First-principles data

intergranular diffusion of nitrogen along the Σ3(112)[11̄0] symmetrical tilt boundary of bcc tungsten by RPBE (remark: the same calculation in r2SCAN missed its lab check) => segregation energy from its most stable site in bulk W (negative if bound) -1.68 eV